1. monolayer MoS<sub>2</sub> capped with amorphous HfO<sub>2</sub>, O atom (bonded to 3 Hf at 2.12 to 2.29 Å; 0.0 Å from the defect's centre; 2.0 Å into the amorphous HfO2 from the interface) at an O dangling bond (backed by three Hf) (charge 0; spin moment 1 μB; 2.0 Å into the amorphous HfO2 from the interface) in a stack: HSE06 on HSE06+D3(BJ) geometries (remark: one small model of the interface; the carrier is trapped on other atoms nearby) oxygen partial atomic charge (IAO scheme, ground state) -0.87 e
2. HfO<sub>2</sub> on SiO<sub>2</sub> (both amorphous), O atom (bonded to 1 H at 0.97 Å and 2 Hf at 2.13 to 2.23 Å; bonded to the added H; 2.2 Å into the amorphous HfO2 from the interface) at interstitial H (charge +1; 1.3 Å into the amorphous HfO2 from the interface) in a stack: HSE (remark: one small model of the interface; includes a wider rearrangement of the stack) oxygen partial atomic charge (IAO scheme, ground state) -0.78 e
3. HfO<sub>2</sub>/SiO<sub>2</sub> on (001) Si<sub>0.5</sub>Ge<sub>0.5</sub> coherently strained to silicon, O atom (bonded to 1 Si at 1.61 Å and 1 Hf at 2.01 Å with an angle of 141°; 0.1 Å into the amorphous SiO2 from the SiO2/HfO2 interface nearest the channel's lower face) in a stack: HSE (remark: one small model of the interface; the alloy is an ordered stand-in) oxygen partial atomic charge (IAO scheme, ground state) -0.88 e
4. HfO<sub>2</sub> on In<sub>2</sub>O<sub>3</sub> (both amorphous), O atom (bonded to 1 O at 1.44 Å, 2 Hf at 2.25 to 2.37 Å and 1 La at 2.47 Å; bonded to the added La; 2.4 Å into the amorphous HfO2 from the interface) at an O vacancy with 2 La in place of 2 Hf beside it (charge +2; 1.5 Å into the amorphous HfO2 from the interface) in a stack: HSE (remark: one small model of the interface; includes a wider rearrangement of the stack) oxygen partial atomic charge (IAO scheme, ground state) -0.41 e
5. Al2O3 on Si(001), O atom (bonded to 1 H at 0.98 Å and 2 Al at 1.86 to 1.93 Å; bonded to the added H; 2.3 Å into the amorphous Al2O3 from the interface) at an O vacancy with added 2 H (charge +2; 1.0 Å into the amorphous Al2O3 from the interface) in a stack: HSE (remark: one small model of the interface; includes a wider rearrangement of the stack; the passivant doesn't stay bonded at the defect) oxygen partial atomic charge (IAO scheme, ground state) -0.77 e
6. Al2O3 on Al0.25Ga0.75N(0001), O atom (bonded to 3 Al at 1.74 to 1.84 Å; 3.3 Å from the defect's centre; 1.4 Å into the amorphous Al2O3 from the interface at the N face (000-1) of Al0.25Ga0.75N) at an N dangling bond (backed by two Ga and one Al) with O in place of the N (charge 0; 1.2 Å into the Al0.25Ga0.75N from the interface at the N face (000-1) of Al0.25Ga0.75N) in a stack: HSE (remark: one small model of the interface; the glass has partly ordered) oxygen partial atomic charge (IAO scheme, ground state) -0.90 e
7. compressively strained SiO<sub>2</sub>/Si(001) (1.5% biaxial), O atom (bonded to 1 H at 1.05 Å and 2 Si at 1.72 Å; bonded to the added H; 4.2 Å into the amorphous SiO2 from the interface) at interstitial H (charge +1; 4.8 Å into the amorphous SiO2 from the interface) in a stack: HSE (remark: one small model of the interface) oxygen partial atomic charge (IAO scheme, ground state) -0.79 e